Simulation summary

1. decomposition of SiH3Cl* to SiH3* + Cl* over silicon-terminated CoSi2(111) with preadsorbed cobalt (5.4 atoms/nm²), simulation cell of 1.12 nm² in the surface plane: rev-vdW-DF2 (remark: this method missed its lab check on clean surfaces' barriers; an adsorbed state may be short-lived; it may split as it lands; the barrier may be too low, as DFT didn't follow the whole path) barrier height from the adsorbed reactant to the transition state 0.57 eV
2. the reaction Al(N(CH3)2)2* → Al(N(CH3)2)* + N(CH3)2* on Al-terminated D023-ZrAl3(110): rev-vdW-DF2 (remark: this method missed its lab check) barrier height from the adsorbed reactant to the transition state 0.88 eV
3. reaction Ni(dmap)2* → Ni(CH3N(CH3)CHCH(CH3)O)(dmap)* + H* on Ni/Si-terminated NiSi(111) precovered with 3.9 I per nm², 1.54 nm² cell, dmap: 1-dimethylamino-2-propoxide: rev-vdW-DF2 (remark: this method missed its lab check on clean surfaces' barriers; the barrier may be far too high, as the path may not begin at the reactant's lowest pose; the layer rearranges into a higher form than its reference, and a lower one may exist) barrier height from the adsorbed reactant to the transition state 2.30 eV
4. the reaction AlI4* → AlI3* + I* on Al-terminated Al3Ti(110): r²SCAN+rVV10//rev-vdW-DF2 (remark: the same calculation in rev-vdW-DF2 missed its lab check; a pose with a barely broken bond is lower) barrier height from the adsorbed reactant to the transition state 0.56 eV
5. splitting of chemisorbed SiCl2N(CH3)2 into adsorbed SiClN(CH3)2 and a chlorine adatom on Si-terminated Mo5Si3(110): rev-vdW-DF2 (remark: this method missed its lab check) barrier height from the adsorbed reactant to the transition state 0.47 eV
6. conversion of adsorbed Hf(NH)Cl4 to adsorbed Hf(HCl)NCl3 on the Hf/N-terminated HfN(100) surface: optB88-vdW//rev-vdW-DF2 (remark: the same calculation in rev-vdW-DF2 missed its lab check; a lower path, on which other bonds change too, may exist; only an estimate, as no saddle converged) barrier height from the adsorbed reactant to the transition state 3.67 eV
7. reaction cyclo[C(CHCH2)CHCHCHCH]* → cyclo[C(CHCH)CHCHCHCH]* + H* on Al-terminated Ni2Al3(10-11): rev-vdW-DF2 (remark: this method missed its lab check) barrier height from the adsorbed reactant to the transition state 1.80 eV
8. elementary step SiH4* → SiH3* + H* on the Si termination of tetragonal WSi2(112) at 18.5 nm⁻² W precoverage, simulation cell of 1.24 nm² in the surface plane: rev-vdW-DF2 (remark: this method missed its lab check on clean surfaces' barriers; an adsorbed state may be short-lived; it may split as it lands; the surface itself rearranges; the layer rearranges into a higher form than its reference, and a lower one may exist; the layer is metastable; only an estimate, as no saddle converged) barrier height from the adsorbed reactant to the transition state 0.38 eV
9. reaction RuCp2* → Ru(Cp)* + (Cp)* on Ru(10-15) precovered with 1.8 (Cp) per nm², simulation cell of 1.69 nm² in the surface plane: RPBE//rev-vdW-DF2 (remark: an adsorbate's ring lies on the surface, and has nearly left its metal; the reactant is unbound in this method, so this means little) barrier height from the adsorbed reactant to the transition state 0.09 eV
10. reaction Cu(P(CH3)3)(Cp)* → Cu(cyclo[CCHCHCHCH])(P(CH3)3)* + H* on Al/Cu-terminated θ-CuAl2(101): RPBE//rev-vdW-DF2 (remark: a bond is so stretched that an adsorbate may be little more than its pieces) barrier height from the adsorbed reactant to the transition state 1.18 eV
11. SiH3Cl* → SiH3* + Cl* on the Si-terminated tetragonal MoSi2(112) surface with 9.7 CO/nm² preadsorbed, simulation cell of 1.24 nm² in the surface plane: r²SCAN+rVV10//rev-vdW-DF2 (remark: the same calculation in rev-vdW-DF2 missed its lab check on clean surfaces' barriers; the surface itself rearranges; the layer rearranges into a lower form than its reference; an adsorbed state may be short-lived; the layer has a lower arrangement that the search missed; counts from the reactant's rearranged layer; the top may be too high, as its layer is in a higher form than the reactant's; may include a further rebuilding of the surface; only an estimate, as no saddle converged) barrier height from the adsorbed reactant to the transition state 2.01 eV
12. reaction Ti(CH3)Cp2* → Ti(CH3)(Cp)* + (Cp)* on N/Ti-terminated TiN(100): RPBE//rev-vdW-DF2 barrier height from the adsorbed reactant to the transition state 0.02 eV